DFT results

Compound	Case	Method	Remark	Mean harmonic wavenumber weighted by IR intensity [cm-1]
α-cristobalite SiO2(101) surface with 4.9 single silanol groups per nm²	band of the bend of OH bonded to Hf and Si (mixed with the Si-O stretch of OH bonded to Si; bend of OH bonded to Si; 2 modes per cell) at the reacting site before the step Hf-O-H* + SiH3(NiPr2) → Hf-O-SiH3* + HNiPr2 (earlier: HfCl4 binds at O-H and loses Cl as HCl, then H2O replaces the grafted group's Cl with OH, releasing HCl (three times)), simulation cell of 1.6 nm²	PBEsol	such values missed their lab check in r2SCAN+rVV10	973